Calculated properties

When the (010) face of Ca3Pd2Au (space group No. 65) (22.2 Å slab) is calculated with HSE, the WF is 2.8 eV.
We ran WC on the (111) face of Mg2C (space group No. 225) (12.5 Å slab) and found that its EA is 2.2 eV.
We ran r²SCAN+D3(BJ)-ATM on a sheet of In2S3 (space group Pbam) (2 layers) and found that its CBM effective mass is 0.27 m₀.
When phosphorus replacing antimony in Hf10VSnSb4 (space group No. 5) (sublattice concentration 1/8) is calculated with BEEF-vdW, the density of states within about 0.4 eV of the Fermi energy is 0.820 states/eV per atom.
When a 2D form of Zr2TaS6 (space group No. 12) (1L nanosheet) is calculated with rVV10 (remark: doubtful), the WF is 5.4 eV.
When As substituting for O in GdVO4 (space group I41/amd) (1 in 24) is calculated with PBEsol+DMFT, the highest long-lived on-site d-electron moment in the paramagnetic (PM) phase is 0.257 μ_B and the largest instantaneous d-shell magnetic moment is 1.562 μ_B.
We ran PBEsol+DMFT on beryllium replacing iridium (site 1 of 2) in FeIr3 (space group No. 123) (sublattice concentration 1/24) and found that its highest long-lived on-site d-electron moment in the paramagnetic (PM) phase is 0.906 μ_B and its largest instantaneous d-shell magnetic moment is 2.070 μ_B.
We ran AM05 on a neutral lanthanum-site vacancy in MgLaNi4 (space group No. 216) (24-atom supercell, elemental reference states) (remark: doubtful: it includes the strain energy of another functional's geometry) and found that its energy of formation is 3.1 eV.